r2SCAN gives an isolated Pt solute atom in V2Mo2C3 in C2/m a Pt solution enthalpy of 1.86 eV, a solution energy of Pt referenced to its chemical potential at saturation of 2.47 eV and a V(cell with one Pt solute) − V(pristine cell) of 0.4 Å^3.
r2SCAN gives a dilute Pt solute in Fe5Co4Ge in C2/m a Pt solution enthalpy of -0.48 eV, a solution energy of Pt referenced to its chemical potential at saturation of 0.50 eV and a V(cell with one Pt solute) − V(pristine cell) of 7.1 Å^3.
r2SCAN gives a dilute Pt solute in Ti4GeSi3 in P21/m a Pt solution enthalpy of -0.08 eV, a solution energy of Pt referenced to its chemical potential at saturation of 1.54 eV and a V(cell with one Pt solute) − V(pristine cell) of 4.7 Å^3.
r2SCAN predicts that an isolated Pt solute atom in Co3Ga in P63/mmc has a Pt solution enthalpy of -0.69 eV, a solution energy of Pt referenced to its chemical potential at saturation of 0.44 eV and a V(cell with one Pt solute) − V(pristine cell) of 3.3 Å^3.
r2SCAN gives a dilute Pt solute in Hf6N in P-31m a Pt solution enthalpy of -0.34 eV, a solution energy of Pt referenced to its chemical potential at saturation of 2.29 eV and a V(cell with one Pt solute) − V(pristine cell) of -6.2 Å^3.
r2SCAN predicts that an isolated Pt solute atom in A15 Nb3Si in Pm-3n has a Pt solution enthalpy of -2.44 eV, a solution energy of Pt referenced to its chemical potential at saturation of -0.43 eV and a V(cell with one Pt solute) − V(pristine cell) of 3.3 Å^3.
r2SCAN gives an isolated Pt solute atom in Ti3AlC2 MAX phase a Pt solution enthalpy of -1.09 eV, a solution energy of Pt referenced to its chemical potential at saturation of 1.32 eV and a V(cell with one Pt solute) − V(pristine cell) of -1.1 Å^3.
r2SCAN gives an isolated Pt solute atom in B1 ZrN a Pt solution enthalpy of 2.17 eV, a solution energy of Pt referenced to its chemical potential at saturation of 4.07 eV and a V(cell with one Pt solute) − V(pristine cell) of 17.6 Å^3.
r2SCAN gives an isolated Pt solute atom in V2FeB2 in P4/mbm a Pt solution enthalpy of 0.34 eV, a solution energy of Pt referenced to its chemical potential at saturation of 1.41 eV and a V(cell with one Pt solute) − V(pristine cell) of 5.2 Å^3.
r2SCAN gives a dilute Pt solute in Zr2TiC3 in P-3m1 a Pt solution enthalpy of 0.85 eV, a solution energy of Pt referenced to its chemical potential at saturation of 2.19 eV and a V(cell with one Pt solute) − V(pristine cell) of 15.2 Å^3.